First-principles data

At the r2SCAN meta-GGA level, near-interfacial V_O in an amorphous ZrO2/Al2O3 bilayer, both layers amorphous (a-Al2O3 side, 1.1 Å from interface 2, local coordination 2 Al + 1 Zr) (remark: one site in one model; a lower structure may be missing; the same calculation in HSE06 missed its lab check) shows a transition level above valence band of amorphous ZrO2 (+2/0) of 3.22 eV.
At the ωB97M-V//ωB97X-D3(BJ) level, the gas-phase dissociative electron attachment e⁻ + InMe2(SiH3) → InMe(SiH3)⁻ + CH3 (remark: not checked against measurements) shows a thermochemical threshold energy at 0 K of 1.07 eV.
According to HSE06 ΔSCF on r2SCAN+rVV10 geometries, a surface Si atom (bonded to 3 Si, and to Si of the adsorbate; level with the adsorbate-free surface's top heavy atom) beside the adsorbed product of the step Si-H* + SiH2(NEt2)2 → Si-SiH2(NEt2)* + HNEt2 on H/Si(100)-(2×1) (1 ML, one H per dimer atom) (areal coverage of 0.85 per square nanometer) (remark: its lab check passed, but had no case like this; the product may have lower forms) has a core-level Si 2p3/2 binding energy (from the vacuum level of the adsorbate-free surface, calibrated to one measured line) of 103.83 eV and a core-level Si 2p3/2 binding-energy shift (relative to the substrate's own line) of -0.08 eV.
According to rev-vdW-DF2//PBE0-D3(BJ), the gas-phase reaction MoOF3 → MoOF2 + F has a reaction enthalpy at 298 K of 498.3 kJ/mol.
At the scalar-relativistic LDA level, the helium–mercury neutral-atom pair in isolation (lowest-energy state found, zero impact parameter, as a function of c.m. collision energy) (remark: not checked against measurements) shows a distance of closest approach (at 1000 eV) of 0.3082 Å and a distance of closest approach (at 3000 eV) of 0.1874 Å.
According to r2SCAN+rVV10, Ta on the Hf sublattice at the 180° domain boundary on (100) in polar orthorhombic Hf0.5Zr0.5O2 (Pca2_1, No. 29) (with the tetragonal pattern reversed and the polar layers in register, cations ordered in planes that alternate along c, charge +1, defect at (0, 0, 0) of the non-polar parent's cell, one defect per 51 Å² of wall) has a shortest bond of Ta (at its best place at the wall) of 1.90 Å, a Bader charge of Ta (at its best place at the wall) of 3.04 e, a shortest bond of Ta (in its preferred domain) of 1.92 Å and a Bader charge of Ta (in its preferred domain) of 3.04 e.
According to optB88-vdW//r2SCAN+rVV10, the reaction N-H* + Ru(C6H6)(chd) → N-Ru(C6H6)(chd·H)* (Ru(C6H6)(chd) = (benzene)(1,3-cyclohexadiene)ruthenium) at a full inhibitor layer of acetic acid (bound by AcOH + NH2* → C2H3O2* + NH3; 4.3 per nm²), less one molecule per cell, on amorphous Si3N4 with surface densities of 4.3 NH2 and 4.3 NH per nm² (1.16 nm² supercell) (remark: not checked against measurements; a spectator ligand has slipped on or left its metal; its edge-sharing tetrahedra may be unusually reactive; one patch of a glass that a learned potential made; the slab has a lower form) has a transition-state energy (relative to the separated reactants) of 0.88 eV, an activation barrier (from the adsorbed state) of 1.92 eV, a shift of the transition-state energy by the inhibitor (inhibited less uninhibited surface, each at its best site) of 0.30 eV and a reaction energy (from the separated reactants to the adsorbed products) of 0.06 eV.
At the PBE0-D3(BJ)//ωB97X-D3(BJ) level, the gas-phase ion-pair formation e⁻ + Mo(NtBu)(OH) → Mo(NtBu)⁺ + OH⁻ + e⁻ (remark: not checked against measurements) shows a thermochemical threshold energy at 0 K of 9.29 eV.
According to harmonic transition-state theory on rev-vdW-DF2, the reaction Al(Me-amd)Cl* → AlCl* + Me-amd* on Al-terminated RuAl(100) (Me-amd: N,N'-dimethylacetamidinate) (remark: this method missed its lab check on barriers) has a log10 of the forward rate constant in s⁻¹ (200 °C) of 8.7, a log10 of the forward rate constant in s⁻¹ (300 °C) of 9.7, a log10 of the forward rate constant in s⁻¹ (400 °C) of 10.4 and a log10 of the backward rate constant in s⁻¹ (300 °C, per site at unit coverages) of 9.5.
According to r2SCAN + SOC, YNiP (P63/mmc) (r2SCAN structure) has a product ρλ of resistivity and mean free path (constant mean free path, along a) of 14.8 ×10⁻¹⁶ Ω m², a product ρλ of resistivity and mean free path (constant mean free path, along c) of 20.6 ×10⁻¹⁶ Ω m² and a product ρλ of resistivity and mean free path (constant mean free path, from the conductivity's mean over directions) of 16.3 ×10⁻¹⁶ Ω m².
According to r2SCAN meta-GGA, an O atom (bonded to 2 Ga and 2 Zn; 3.07 Å from the defect) at an O vacancy (charge 0; the missing O was bonded to 2 In and 1 Ga; nearest metals In at 1.7 Å, In at 2.3 Å, Ga at 2.4 Å, Ga at 3.1 Å and Zn at 3.5 Å) in amorphous indium gallium zinc oxide with an atomic ratio of In:Ga:Zn = 3:1:2 (remark: such values missed their lab check; a learned potential made the glass; it may ionize in a larger cell) has a quadrupole coupling C_Q of ¹⁷O of -3.14 MHz and a field-gradient asymmetry η of 0.65.
According to rev-vdW-DF2, an adlayer of hfac on Ir(111) (1.61 nm² cell, hfac: hexafluoroacetylacetonate) has a work function (0.6 per nm²) of 5.95 eV, a mean Bader charge per adsorbate (0.6 per nm²) of -1.07 e, a work function (1.9 per nm²) of 6.14 eV, a mean Bader charge per adsorbate (1.9 per nm²) of -0.80 e, a work function (2.5 per nm²) of 6.15 eV and a mean Bader charge per adsorbate (2.5 per nm²) of -0.78 e.
According to RPBE on rescaled r2SCAN geometries, an isolated 0.41 nm thick (111) slab of nickel monoaluminide (NiAl) (Pm-3m) (thickness 5 atomic layers, two Al-terminated surfaces, T = 300 K, I ∥ [1-21]) (remark: not checked against measurements) has a ballistic conductance per width of 4.82 G₀/nm, a ballistic conductance per cross-sectional area of 0.887 ×10¹⁵ S/m², a ratio to the bulk's ballistic conductance per area of 0.875 and a ratio to the bulk's conductivity (at the same constant relaxation time) of 0.926.
According to HSE06-D3(BJ)//r2SCAN+rVV10, the reaction Y* + 3 F* + 3 Sn(acac)2(g) → Y vacancy + Y(acac)3(g) + 3 SnF(acac)(g) at a top Y atom (originally bonded to 3 O and 3 F) on fluorinated (111) surface of cubic bixbyite Y2O3, 3.1 F atoms/nm² (1.94 nm² surface cell) (remark: r2SCAN+rVV10 missed its lab check on which materials etch) has an overall reaction energy per atom removed of 6.41 eV.
According to HSE06-D3(BJ)//r2SCAN+rVV10 with a ωB97M-V cluster correction, the etch step (*O)4Si + H2O(g) → (*O)3Si(OH) + *OH (H2O breaking the Si-O back bond) on bare α-quartz SiO2(0001), closed by siloxane bridges (1.44 nm² surface cell) (remark: not checked against measurements) has an adsorption energy before reaction (negative if bound) of -0.18 eV and a reaction energy (from the separated reactants to the product) of 1.76 eV.
According to transition-state theory on r2SCAN+rVV10, (1,3-cyclohexadiene)(p-cymene)ruthenium adsorbed on a-HfO2 with a surface OH coverage of 6.7 per nm² (lateral cell area 1.19 nm², under 10 Pa of gas) (remark: not checked against measurements; one patch of a glass that a learned potential made) has a log10 of the equilibrium fractional coverage by the intact molecule, ignoring reactions (250 °C) of -1.6.
According to r2SCAN+rVV10//rev-vdW-DF2, N2H4(ad) on a Ru(0001) slab preloaded with 1.9 C5H4Et groups per nm² (surface cell area 1.59 nm²) (remark: the same calculation in rev-vdW-DF2 missed its lab check on clean surfaces) has an adsorption energy (negative if bound) of -1.27 eV.
At the DFT (PBEsol) level, interstitial F in a stack of amorphous HfO2 between TiN(001) electrodes with 5.2 more O per nm² (2.3 Å inside the electrode from interface 1, 8.6×10¹³ per cm²) (remark: one site in one model; the defect moves or rebonds away from this site; only metastable here; includes a wider rearrangement of the stack; another form of the defect shifts it differently; only its sign was checked against measurements) shows a shift of the electron barrier (positive if the effective work function rises) of -0.17 eV.
According to B3LYP-D4/C-PCM, the first transition state in the aqueous cleavage of the Si-O bond of Si(OH)2-O in the ring Si(OH)2O(SiH2O)2 (a cluster model of strained SiO2) by HF with H3O⁺ (3 further explicit waters, etchant at 1 mol/L, its parts already together, associative path; at this point: Si-F forms and H transfer) has a Si-O distance (bond to the leaving group) of 1.653 Å, a magnitude of the imaginary frequency of 176 cm-1, a Si-F distance (forming bond) of 2.099 Å and an angle between the forming bond and the bond to the leaving group of 83 degrees.
At the r2SCAN meta-GGA level, o-HfO2:Zr (Pca2₁, 25% of cations) with the dopants filling successive neighbouring cation planes stacked along [010] (stress: 0, cell: Hf24Zr8O64, polarization switching: homogeneous, path: via tetragonal) (remark: the same calculation in r2SCAN+rVV10 missed its lab check; real films switch at far lower fields) shows an intrinsic coercive field from the path's steepest slope (forward) of 17.1 MV/cm and an intrinsic coercive field from the path's steepest slope (backward) of 16.7 MV/cm.
At the r2SCAN on HSE06 geometries level, Al on the Ti site (Al_{Ti}) in anatase (titanium dioxide) (charge +1, spin 1, about Cs symmetry, nucleus: O with 1 Al at 1.98 Å and 2 Ti at 2.10 to 2.28 Å, with the most spin, mean of 2 alike) (remark: a lower, rearranged state exists) shows a quadrupole coupling eQVzz/h of ¹⁷O of -12.8 MHz and a net spin on the atom (in its Voronoi cell) of 0.811 electrons.
At the HSE06 at r2SCAN's lattice level, C on O's site next to Si on Al's site in α-Al2O3 (R-3c) (charge -1, C1 symmetry, local vibrational mode: the 2nd highest of 2) (remark: its lab check passed, but had no case like this) shows a harmonic wavenumber of 958 cm-1.
At the optB88-vdW//r2SCAN+rVV10 level, the reaction Mo(C6H6)2 → C12H11Mo* + H* (by C-H scission) at a full inhibitor layer of aniline (bound by aniline → C6H6N* + ½ H2; 2.6 per nm²), less one molecule per cell, on bare Mo(110) (1.54 nm² cell) (remark: not checked against measurements; a structure isn't fully relaxed) shows a transition-state energy (relative to the separated reactants) of -0.90 eV, a shift of the transition-state energy by the inhibitor (inhibited less uninhibited surface, each at its best site) of 1.73 eV and a reaction energy (from the separated reactants to the adsorbed products) of -1.92 eV.
At the binary-encounter-Bethe (BEB) theory on Hartree-Fock orbitals with an ωB97M-V threshold level, gaseous HfF3(NH3) (name: amminetrifluorohafnium) (remark: not checked against measurements; Hartree-Fock's electronic state may differ from DFT's) shows a total electron-impact ionization cross section at 8 eV of 0.198 Å², a total electron-impact ionization cross section at 10 eV of 0.559 Å², a total electron-impact ionization cross section at 12 eV of 0.857 Å², a total electron-impact ionization cross section at 15 eV of 1.19 Å², a total electron-impact ionization cross section at 20 eV of 2.42 Å² and a total electron-impact ionization cross section at 30 eV of 5.19 Å².